DFT results

## amorphous Si3N4 with 4.3 NH2 and 4.3 NH per nm², reaction N-H* + Ru(EtCp)2 → N-Ru(EtCp)* + EtCpH (Ru(EtCp)2 = bis(ethylcyclopentadienyl)ruthenium) at a full inhibitor layer of 2,2,6,6-tetramethyl-3,5-heptanedione (enol) (bound by Hthd + NH2* → C11H19O2* + NH3; 1.7 per nm²), 1.16 nm² cell
HSE06-D3(BJ)//r²SCAN+rVV10 results
remark: not checked against measurements; from a constrained structure, not a true saddle; its edge-sharing tetrahedra may be unusually reactive; one patch of a glass that a learned potential made; the slab has a lower form
transition-state energy (relative to the separated reactants): 7.90 eV
activation barrier (from the adsorbed state): 8.71 eV
shift of the transition-state energy by the inhibitor (inhibited less uninhibited surface, each at its best site): 6.23 eV

## methylated amorphous SiO2 as a model for SiOCH, with 2.8 Si–CH3 nm⁻² and 1.4 OH nm⁻², reaction O-H* + Ru(dmpd)2 → O-Ru(dmpd)* + Hdmpd (Ru(dmpd)2 = bis(2,4-dimethylpentadienyl)ruthenium) at a full inhibitor layer of bis(dimethylamino)dimethylsilane (bound by SiMe2(NMe2)2 + H* → SiC4H12N* + C2H7N; 0.7 per nm²), 1.45 nm² periodic slab model
HSE06-D3(BJ)//r²SCAN+rVV10 results
remark: not checked against measurements; a higher saddle may lie on the way; from a constrained structure, not a true saddle; one patch of a glass that a learned potential made; the slab may have a lower form; the true top may be higher
transition-state energy (relative to the separated reactants): 2.20 eV
activation barrier (from the adsorbed state): 3.01 eV
shift of the transition-state energy by the inhibitor (inhibited less uninhibited surface, each at its best site): 1.85 eV

## clean W(110), reaction [CH3O3S]* + Mo(CO)6 → [CH3O3S]Mo(CO)5* + CO at a full inhibitor layer of methanesulfonic acid (bound by MeSO3H → CH3SO3* + ½ H2; 6.1 per nm²), 1.48 nm² periodic slab model
r²SCAN+rVV10 results
remark: not checked against measurements
transition-state energy (relative to the separated reactants): 0.88 eV
activation barrier (from the adsorbed state): 1.25 eV
reaction energy (from the separated reactants to the adsorbed products): 0.44 eV
reaction energy (from the separated reactants to the separated products): 0.62 eV

## a-HfO2 with an OH site density of 6.7 sites/nm², reaction O-H* + Hf(OtBu)4 → O-Hf(OtBu)3* + tBuOH (Hf(OtBu)4 = tetrakis(tert-butoxo)hafnium) at a full inhibitor layer of acetylacetone (enol) (bound by Hacac + OH* → C5H7O2* + H2O; 3.3 per nm²), less one molecule per cell,, 1.19 nm² periodic slab model
r²SCAN+rVV10 results
remark: not checked against measurements; a surface atom is drawn up, over an unknown barrier; an unconfirmed saddle; one patch of a glass that a learned potential made
transition-state energy (relative to the separated reactants): 1.09 eV
shift of the transition-state energy by the inhibitor (inhibited less uninhibited surface, each at its best site): 3.16 eV

## a-Al2O3 with an OH site density of 7.2 sites/nm², reaction [C4H9O3P]H* + MoO2Cl2 → [C4H9O3P]MoOCl2(OH)* at a full inhibitor layer of butylphosphonic acid (bound by BuPO3H2 + OH* → PC4H10O3* + H2O; 5.4 per nm²), 1.11 nm² periodic slab model
r²SCAN+rVV10 results
remark: not checked against measurements; an unconfirmed saddle; one patch of a glass that a learned potential made; the reference layer relaxed to a lower form; the slab has a lower form
transition-state energy (relative to the separated reactants): 0.83 eV
activation barrier (from the adsorbed state): 1.27 eV

## H/Si(100)-(2×1) at one H per dimer atom, reaction Si-H* + Hf(MeCp)2Me2 → Si-Hf(MeCp)2Me* + CH4 (Hf(MeCp)2Me2 = dimethylbis(methylcyclopentadienyl)hafnium), 1.18 nm² periodic slab model
optB88-vdW//r²SCAN+rVV10 results
remark: r2SCAN+rVV10 missed its lab check on barriers
transition-state energy (relative to the separated reactants): 0.25 eV

## clean Mo(110), reaction Ru(EtCp)2 → C14H17Ru* + H* (by C-H scission; Ru(EtCp)2 = bis(ethylcyclopentadienyl)ruthenium) at a full inhibitor layer of trimethoxy(propyl)silane (bound by Si(nPr)(OMe)3 → SiC5H13O2* + CH2O* + ½ H2; 2.0 per nm²), 1.54 nm² periodic slab model
optB88-vdW//r²SCAN+rVV10 results
remark: not checked against measurements; an unconfirmed saddle
transition-state energy (relative to the separated reactants): 0.29 eV
activation barrier (from the adsorbed state): 1.26 eV
shift of the transition-state energy by the inhibitor (inhibited less uninhibited surface, each at its best site): 2.77 eV

## clean Ru(0001), reaction HfCpCl3 → C5H4Cl3Hf* + H* (by C-H scission; HfCpCl3 = trichloro(cyclopentadienyl)hafnium) at a full inhibitor layer of acetic acid (bound by AcOH → C2H3O2* + ½ H2; 7.6 per nm²), less one molecule per cell,, 1.57 nm² periodic slab model
r²SCAN+rVV10 results
remark: not checked against measurements
transition-state energy (relative to the separated reactants): 1.02 eV
activation barrier (from the adsorbed state): 1.46 eV
shift of the transition-state energy by the inhibitor (inhibited less uninhibited surface, each at its best site): 3.53 eV
reaction energy (from the separated reactants to the adsorbed products): 0.73 eV

## TiO2 in non-crystalline form, reaction Ti-O + H2O → Ti-OH + H-O of one molecule with one Ti-O bond, scission of a representative 1.92 Å bond, with 6 O around the attacked titanium and 3 Ti around the leaving oxygen, whose other bonds lie 97° and 155° from it
PBE0-D3(BJ) on r²SCAN+rVV10 geometries results
remark: barely checked against measurements; a learned potential made the glass; other bonds change too; probably about 0.2 eV too low, to judge by coupled cluster on molecules; the search is unsure in glasses with a metal; the attacked bond doesn't fully break; a higher saddle may lie on the way
transition-state energy (relative to the free gas and the empty glass): 1.00 eV
activation barrier (from the molecule's lowest state beside the bond): 0.53 eV

## amorphous MoO3 with 4.1 OH per nm² (a model of molybdenum's native oxide), reaction Mo(cht)(CO)3 → Mo(cht)(CO)2* + CO (Mo(cht)(CO)3 = tricarbonyl(cycloheptatriene)molybdenum), 1.46 nm² cell
optB88-vdW//r²SCAN+rVV10 results
remark: r2SCAN+rVV10 missed its lab check on barriers; from a constrained structure, not a true saddle; one patch of a glass that a learned potential made
transition-state energy (relative to the separated reactants): -1.05 eV

## bare Cu(111), reaction HfCp(NMe2)3 → Hf(C5H5)(NMe2)2* + NMe2* (HfCp(NMe2)3 = (cyclopentadienyl)tris(dimethylamido)hafnium) at a full inhibitor layer of butylphosphonic acid (bound by BuPO3H2 → PC4H10O3* + ½ H2; 5.4 per nm²), 1.48 nm² cell
optB88-vdW//r²SCAN+rVV10 results
remark: not checked against measurements; a surface atom is drawn up, over an unknown barrier; from a constrained structure, not a true saddle; its electronic state is in doubt; the inhibitors move aside, over an unknown barrier
transition-state energy (relative to the separated reactants): 2.67 eV
activation barrier (from the adsorbed state): 3.44 eV
shift of the transition-state energy by the inhibitor (inhibited less uninhibited surface, each at its best site): 3.06 eV

## hydroxylated m-ZrO2(-111) with 4.5 × 10¹⁴ bridging OH/cm², reaction O-H* + HfCl4 → O-HfCl3* + HCl at a full inhibitor layer of ethanol (bound by EtOH + OH* → C2H5O* + H2O; 4.5 per nm²), less one molecule per cell,, 1.33 nm² periodic slab model
ωB97M-V//r²SCAN+rVV10 results
remark: not checked against measurements; from a constrained structure, not a true saddle; the true top may be higher
transition-state energy (relative to the separated reactants): -2.45 eV
activation barrier (from the adsorbed state): 0.88 eV
shift of the transition-state energy by the inhibitor (inhibited less uninhibited surface, each at its best site): -0.04 eV

## porous organosilicate glass (SiCOH) with two methyl groups to three Si (modelled as Si27C18O45H54), reaction Si-O + HCl → Si-Cl + H-O of one molecule with one Si-O bond, at one 1.61 Å bond picked as typical, with the attacked Si bonded to 4 O, and the leaving O to 2 Si at an angle of 149° to the bond
PBE0-D3(BJ) on r²SCAN+rVV10 geometries results
remark: barely checked against measurements; the glass is a bond-switching model; probably about 0.2 eV too low, to judge by coupled cluster on molecules
transition-state energy (relative to the free gas and the empty glass): 1.37 eV
activation barrier (from the molecule's lowest state beside the bond): 1.79 eV

## Si32P4O74 model of phosphosilicate glass with one phosphorus atom per eight silicon atoms, reaction P-O + H2O → P-OH + H-O of one molecule with one P-O bond, mean from a sample of 3 typical bonds
r²SCAN+rVV10 results
remark: barely checked against measurements; the glass is a bond-switching model; probably about 0.2 eV too low, to judge by coupled cluster on molecules; the H passes by way of another atom; at some sites a higher saddle may lie on the way
transition-state energy (relative to the free gas and the empty glass): 1.41 eV